1. H-covered 4H-SiC(0001) with bilayer steps, apart from the reacting sites, reaction F* + H* → HF(g) (recombinative desorption) at two neighbouring atoms of a step's edge (C-F and C-H), surface cell area 2.62 nm²: HSE06-D3(BJ)//r²SCAN+rVV10 (remark: r2SCAN+rVV10 missed its lab check on barriers; a higher saddle may lie on the way; a spin crossing wasn't calculated; its electronic state is in doubt; other bonds change too; the surface rearranged as it relaxed) reverse barrier (from the adsorbed products) 1.13 eV
2. N dangling bond (backed by two Si) near the interface of Si$_3$N$_4$ on Si(001), 4.3 Å into the amorphous Si3N4 from interface 2, total charge 0, reaction: N• + H2 → N-H + H: r²SCAN+rVV10 (remark: one path at one site in one model; not checked against measurements) reverse barrier 0.52 eV
3. unsaturated bond on a Ge atom bonded to three other Ge atoms, close to the interface of GeO$_2$ on Ge(001), 1.5 Å into the Ge from interface 2, total charge +1, reaction: Ge-H + H on an anion → bare Ge + H2: r2SCAN (remark: one path at one site in one model; not checked against measurements) reverse barrier 0.11 eV
4. Co(0001) whose terrace holds 1.2 Br atoms per nm², etch step *Co + *Br → CoBr(g) (the Co is an adatom, and takes Br from the terrace), surface unit cell of 0.84 nm²: r²SCAN+rVV10 (remark: not checked against measurements; the product is barely a minimum) reverse barrier (from the adsorbed products) 0.01 eV
5. oxygen vacancy near the a-HfO$_2$/a-In$_3$GaZn$_2$O$_8$ interface, 6.3 Å into the amorphous In3GaZn2O8 from interface 2, total charge +1, reaction: H in the O vacancy → the vacancy + H on a nearby anion: HSE06 (remark: one path at one site in one model; may include a change elsewhere in the stack; the products have a lower arrangement; not checked against measurements) reverse barrier 1.31 eV, reaction energy (final less initial state) 0.10 eV
6. GaAs(110), with one OH on each top Ga and one H on each top As, etch step *Ga + *OH + HBr(g) → *Ga-Br + H2O(g) (HBr turning OH into H2O), surface unit cell of 1.35 nm²: rev-vdW-DF2//r²SCAN+rVV10 (remark: not checked against measurements; a higher saddle may lie on the way; the saddle covers only a later part of the step; the saddle covers only part of the step; the surface is metastable, as it has a lower form) reverse barrier (from the adsorbed products) 0.51 eV
7. hydroxylated anatase TiO2(001), with 4.7 terminal OH per nm², reaction O-H* + InMe3 → O-InMe2* + CH4 (first ligand exchange), 1.28 nm² cell: rev-vdW-DF2//r²SCAN+rVV10 (remark: r2SCAN+rVV10 missed its lab check on barriers; other bonds change too) reverse barrier (from the adsorbed products) 1.46 eV
8. a C dangling bond (backed by three Si, a C adatom over a second-layer C) near the interface of nitrided SiO2 on the polar faces of 4H-SiC, 0.5 Å into the amorphous SiO2 from interface 1, the Si face, (0001), of 4H-SiC against nitrided SiO2, total charge +1, reaction: C-H + H in a bond of the channel → bare C + H2: HSE06 (remark: one path at one site in one model; the bonds that change differ from those named; an end point may not be fully relaxed; more than one step, with one saddle converged; the path dips below its end; this method missed its lab check) reverse barrier 1.23 eV
9. a regular O atom near the interface of amorphous Al2O3 on amorphous InGa3Zn2O8, 4.0 Å into the amorphous InGa3Zn2O8 from interface 1, total charge +1, reaction: O-H → H on another O, sought towards the channel's middle: r2SCAN (remark: one path at one site in one model; the products have a lower arrangement; not checked against measurements) reverse barrier 0.42 eV, reaction energy (final less initial state) -0.38 eV
10. oxygen vacancy near the a-HfO$_2$/a-SiO$_2$ interface, 2.0 Å into the amorphous HfO2 from interface 1, total charge +1, reaction: H in the O vacancy → the vacancy + H on a nearby anion: HISS (remark: one path at one site in one model; the products have a lower arrangement; not checked against measurements) reverse barrier 0.55 eV, reaction energy (final less initial state) 2.54 eV
11. (2×1)-reconstructed Si$_{0.5}$Ge$_{0.5}$(100) surface with each dimer atom terminated by one chlorine atom, etch step (*Ge)SiCl3 → *GeCl + SiCl2(g) (SiCl2 leaving; once the site has reacted with 2 HCl), at the Si initially coordinated to three Cl (2.03, 2.03, 2.04 Å) and one Ge (2.43 Å), cleavage of its 2.03 and 2.43 Å bonds, 1.22 nm² surface cell: HSE06-D3(BJ)//r²SCAN+rVV10 with a ωB97M-V cluster correction (remark: r2SCAN+rVV10 missed its lab check on barriers; includes the strain of a crowded layer; may include the relief of strain in an etched pit; one random arrangement of the alloy) reverse barrier (from the adsorbed products) 0.73 eV
12. normal Ga-O bond near the interface of a-HfO$_2$ on a-InGa$_3$Zn$_2$O$_8$, 2.2 Å into the amorphous InGa3Zn2O8 from interface 1, total charge 0, reaction: Ga-O + NH3 → Ga-NH2 + H-O: r²SCAN+rVV10 (remark: one path at one site in one model; more than one step, with one saddle converged; the products have a lower arrangement; not checked against measurements) reverse barrier 0.02 eV
13. hydroxylated tetragonal SrTiO3(001), SrO-ended, with 3.3 OH that bridge two Sr and 3.3 lattice OH per nm², etch step *Sr + *OH + HF(g) + H2O(g) → *Sr-F + H2O(g) + H2O(g) (HF turning OH into H2O, with H2O as the proton's relay, with its F going to Sr), surface unit cell of 1.21 nm²: rev-vdW-DF2//r²SCAN+rVV10 (remark: not checked against measurements; a higher saddle may lie on the way; the saddle covers only a later part of the step; the saddle covers only part of the step; the saddle may be that of another motion; the surface is metastable, as it has a lower form) reverse barrier (from the adsorbed products) 0.03 eV
14. (10-10)-oriented GaN with one Ga–OH bond per surface Ga and one N–H bond per surface N, etch step *Ga + *NH2 + HF(g) → *Ga-F + NH3(g) (HF turning NH2 into NH3; once the site has reacted with 1 HF), 0.99 nm² supercell: HSE06-D3(BJ)//r²SCAN+rVV10 (remark: not checked against measurements; a higher saddle may lie on the way; the saddle covers only a later part of the step; the saddle covers only part of the step) reverse barrier (from the adsorbed products) 1.03 eV
15. (2×1)-reconstructed Si(100) carrying one H on every dimer atom, etch step (*Ge)2(*GeH)SiF + HF(g) + H2O(g) → (*Ge)(*GeH)SiF2 + *GeH + H2O(g) (HF breaking the Si-Ge back bond, with H2O as the proton's relay; Ge in place of three of the site's Si neighbours), surface unit cell of 1.18 nm²: RPBE//r²SCAN+rVV10 (remark: r2SCAN+rVV10 missed its lab check on barriers; a higher saddle may lie on the way; the saddle covers only a later part of the step; the saddle covers only part of the step) reverse barrier (from the adsorbed products) 1.24 eV
16. oxygen vacancy near the a-HfO$_2$/a-InGaZnO$_4$ interface, 1.5 Å into the amorphous HfO2 from interface 2, total charge 0, reaction: the O vacancy + H2 → 2 H on its cations: HSE06 (remark: one path at one site in one model; not checked against measurements) reverse barrier 1.10 eV
17. near-interfacial oxygen vacancy in the SiO$_2$/Si(001) system, 0.0 Å into the Si from interface 1, total charge 0, reaction: Si-Si + H2 → Si-H + H-Si: r2SCAN (remark: one path at one site in one model; the products have a lower arrangement; not checked against measurements) reverse barrier 1.64 eV
18. a Si dangling bond (backed by three O) near the interface of SiO2 on Si0.75Ge0.25(001) strained to Si, 3.6 Å into the amorphous SiO2 from interface 2, total charge 0, reaction: Si-H + H2O → Si-OH + H2: RPBE (remark: one path at one site in one model; the products have a lower arrangement; not checked against measurements) reverse barrier 1.80 eV, reaction energy (final less initial state) -0.39 eV
19. an N dangling bond (backed by two Ga and one Al) near the interface of SiO2 on the polar faces of Al0.25Ga0.75N, 0.8 Å into the Al0.25Ga0.75N from interface 2, the N face, (000-1), of Al0.25Ga0.75N against SiO2, total charge 0, reaction: N• + H2 → N-H + H: HSE06 (remark: one path at one site in one model; not checked against measurements) reverse barrier 0.76 eV
20. unsaturated bond on a Ge atom bonded to three other Ge atoms, close to the interface of Al$_2$O$_3$ on Ge(001), 0.7 Å into the Ge from interface 1, the upper (001) face of Ge against Al2O3, total charge 0, reaction: Ge• + H2O → Ge-OH + H: HSE06 (remark: one path at one site in one model; the released atom ends up bonded, not free; not checked against measurements) reverse barrier 0.80 eV
21. an As dangling bond (backed by three Ga) near the interface of HfO2 on GaAs(110), 1.2 Å into the GaAs from interface 2, the lower (110) face of GaAs against HfO2, total charge +1, reaction: As-H + H in a bond of the channel → bare As + H2: HISS (remark: one path at one site in one model; the bonds that change differ from those named; the end was held apart, and is no minimum; the H2 is bound to the site; a doubtful saddle; no saddle lies above both ends; the products have a lower arrangement; a lower spin state wasn't relaxed; not checked against measurements) reverse barrier 0.00 eV
22. oxygen vacancy near the a-ZrO$_2$/a-Al$_2$O$_3$ interface, 1.9 Å into the amorphous Al2O3 from interface 1, total charge +1, reaction: H in the O vacancy → the vacancy + H on a nearby anion: HSE06 (remark: one path at one site in one model; the products have a lower arrangement; not checked against measurements) reverse barrier 1.23 eV
23. α-cristobalite SiO$_2$(101) with an F coverage of 4.9 nm⁻², etch step (*O)3SiF + CF3(g) → (*O)2SiF• + *OCF3 (CF3• breaking the Si-O back bond, from the O side), surface unit cell of 1.63 nm²: ωB97M-V//r²SCAN+rVV10 with a CCSD(T) cluster correction (remark: this method missed its lab check on barriers; other bonds change too; semilocal DFT tends to lower or remove radicals' barriers) reverse barrier 2.75 eV
24. β-phase Si$_3$N$_4$(0001) with mixed surface termination, 6.0 NH$_2$ plus 6.0 NH per nm², etch step (*N)SiF3 + H2O(g) + H2O(g) → *NH + H2O(g) + SiF3(OH)(g) (H2O breaking the last Si-N back bond, with a second H2O as the proton's relay; once the site has reacted with 2 HF; the site also has a dative bond), surface unit cell of 1.50 nm²: rev-vdW-DF2//r²SCAN+rVV10 (remark: r2SCAN+rVV10 missed its lab check on barriers; a higher saddle may lie on the way; other bonds change too; the by-product is still bonded; the reference surface relaxed to a lower form) reverse barrier (from the adsorbed products) 1.40 eV, overall barrier (largest rise from any state to a later one, desorption included) 1.23 eV
25. normal O site near the interface of an amorphous HfO$_2$ film on amorphous InGaZn$_4$O$_7$, 2.0 Å into the amorphous InGaZn4O7 from interface 2, total charge +1, reaction: O-H → H on another O, sought towards the channel's middle: HISS (remark: one path at one site in one model; not checked against measurements) reverse barrier 1.24 eV
26. bare Cu2O(111), ligand transfer O* + SOCl2 → O-SOCl* + Cl*, which hands Cl to a top Cu atom (originally bonded to 1 O), 1.24 nm² cell: HSE06-D3(BJ)//r²SCAN+rVV10 (remark: not checked against measurements; a higher saddle may lie on the way; a lower path may exist; the path was followed in a higher electronic state; the saddle covers only a later part of the step; the saddle covers only part of the step; the saddle may be that of another motion) reverse barrier 1.00 eV
27. clean (0001) surface of AlN with aluminum adatoms in a 2×2 pattern, reaction SiH4(g) → SiH3* + H* (dissociative adsorption; SiH3 goes to the Al adatom and H to the Al rest atom) at an adatom and the nearest rest atom (bare Al and bare Al), 1.00 nm² surface cell: r²SCAN+rVV10 (remark: this method missed its lab check on barriers; other bonds change too; the product isn't quite the equation's) reverse barrier (from an intermediate) 1.27 eV
28. normal O site near the interface of an amorphous Al$_2$O$_3$ film on amorphous InGaZnO$_4$, 3.1 Å into the amorphous Al2O3 from interface 2, total charge +1, reaction: O-H → H on another O, sought towards the channel's middle: r2SCAN (remark: one path at one site in one model; may include a change elsewhere in the stack; an end point may not be fully relaxed; the products have a lower arrangement; not checked against measurements) reverse barrier 0.28 eV, reaction energy (final less initial state) -0.19 eV
29. Si$_4$O$_5$N$_2$ on (001)-oriented Si, Si dangling bond (backed by three Si, a centre of the Pb family) near the interface, 0.9 Å into the Si from interface 1, total charge +1, reaction: Si-H → bare Si + H in a nearby bond: r2SCAN (remark: one path at one site in one model; the products have a lower arrangement; the same calculation in HSE06 missed its lab check) reverse barrier 0.42 eV
30. an N dangling bond (backed by three Ga) near the interface of SiO2 on the polar faces of GaN, 0.8 Å into the GaN from interface 2, the N face, (000-1), of GaN against SiO2, total charge 0, reaction: N• + H2 → N-H + H: HISS (remark: one path at one site in one model; not checked against measurements) reverse barrier 0.86 eV
31. oxygen vacancy near the a-Al$_2$O$_3$/a-In$_3$GaZn$_2$O$_8$ interface, 6.7 Å into the amorphous In3GaZn2O8 from interface 2, total charge 0, reaction: the O vacancy + H2 → 2 H on its cations: r2SCAN (remark: one path at one site in one model; an end point may not be fully relaxed; more than one step, with one saddle converged; not checked against measurements) reverse barrier 0.74 eV
32. clean amorphous HfO$_2$ surface, etch step *HfF3 + HF(g) → *HfF3-F + H (on 1 O) (HF splitting its H-F bond; once the site has reacted with 3 HF), surface unit cell of 1.19 nm²: r²SCAN+rVV10 (remark: not checked against measurements; a higher saddle may lie on the way; a lower path may exist; one patch of a glass that a learned potential made; other bonds change too; the product isn't quite the equation's) reverse barrier 0.77 eV